Calculated properties

| crystal | space group | system | method | remark | γ_surf [J m⁻²] |
|---|---|---|---|---|---|
| TiBiSe2 | P-6m2 | (11-20) surface, 7.0 Å film | r2SCAN meta-GGA | - | 0.56 |
| RbSb (1 0 0) | #19 | film 10.8 angstroms in thickness | DFT (PBEsol) | - | 0.34 |
| BiIn₂Ti₅ (1 0 0) | #139 | film 10.4 angstroms in thickness | PET-OMat-S (machine-learned potential) | - | 1.14 |
| B₂CIr₂La (1 0 0) | #139 | film 7.7 angstroms in thickness | DFT (PBEsol) | - | 2.25 |
| LaZn₄ (1 0 0) | #63 | film 12.5 angstroms in thickness | HSE06 hybrid DFT | doubtful: it includes the strain energy of another functional's geometry | 1.05 |
| O₆SnSrTe (112̄0) | #149 | film 10.7 angstroms in thickness | r2SCAN meta-GGA | - | 1.33 |
| AgAuInY (1 1 0) | #216 | film 4.9 angstroms in thickness | r2SCAN meta-GGA | - | 1.01 |
| Ga₆Y (1 0 1) | #125 | film 11.6 angstroms in thickness | HISS | doubtful: it includes the strain energy of another functional's geometry | 1.00 |
| AlCOY (112̄0) | #166 | film 8.6 angstroms in thickness | N12 | doubtful: it includes the strain energy of another functional's geometry | 1.79 |
| MoNi2Cu | P4/mmm | (110) surface, 7.3 Å film | HSE06 hybrid DFT | doubtful: it includes the strain energy of another functional's geometry | 2.31 |
| Co₄Hf₅Pd (1 1 0) | #123 | film 8.8 angstroms in thickness | vdW-DF2 | doubtful: it includes the strain energy of another functional's geometry | 1.47 |
| Al₆AsSb₅ (1 0 0) | #5 | film 19.3 angstroms in thickness | HSE12 | doubtful: it includes the strain energy of another functional's geometry | 0.64 |